DFT results

* Zr₂Ni₁₂Si₇ in P-3: HSE calculated band gap E_g 0.00 eV
* Cs₂KTiF₆ in Fm-3m, (111) plane strained biaxially by -2.25%, remaining dimensions unchanged: GGA-PBEsol spin polarisation near the Fermi level 100 %, maximum local spin moment 0.796 μ_B, mean in-plane stress (negative in compression) -2.163 GPa
* CuMnO₂ in P-1, uniaxial [100] strain of -1%: r²SCAN maximum distance from Cu to its first-shell neighbors 1.833 Å, mean ε_trans 0.267 %
* Pt₄CoCuAl₆ in I4/mmm: LDA density of states within about 0.4 eV of the Fermi energy 0.356 states/eV per atom
* Ti3Ru2Al in P4/mmm, on the lattice of Ti3Cu2Al: r2SCAN+rVV10 density of states within about 0.2 eV of the Fermi energy 0.797 states/eV per atom
* C₄Cl₄S₃ in P-1, 4.5 GPa: HSE06+D3(BJ) calculated band gap E_g 2.61 eV
* PdAl₂ in Fm-3m: HISS+SOC V/N 17.1 Å^3/atom
* MgLaNi₂Ga₂ in P-3m1: r²SCAN length of lattice vector a 4.203 Å, unit-cell parameter c 7.045 Å, mass per unit volume 6.473 g/cm^3, ⟨d_NN⟩ 2.603 Å
* Sb₃S₄ in R-3m: r2SCAN+rVV10 calculated band gap E_g 0.00 eV
* LiBiO2 in P21/m: rev-vdW-DF2 (remark: without LO-TO splitting) highest Γ-point phonon frequency 633 cm⁻¹
* SnPb₂Si₁₃ in P-42m, (001)-plane biaxial strain: -2.4%: GGA-PBEsol strain energy E_s 11.20 meV per atom, mean in-plane stress (negative in compression) -3.365 GPa
* Cs₂BaF₄ in I4/mmm: SevenNet-l3i5 (machine-learned potential) V/N 28.9 Å^3/atom